PBEsol + Kubo-Greenwood gives randomly placed F atoms on N sites in HfN (Fm-3m) (12.0 per 100 lattice sites, or 24% of the N sites, atoms at rest, averaged over directions) (remark: the lattice partly rebuilt itself on relaxing; a cell changed shape, which a film might not allow) a ρ0 of 157 μΩ cm and a ρ_res/c (c = defect concentration) of 13 μΩ cm per % of sites.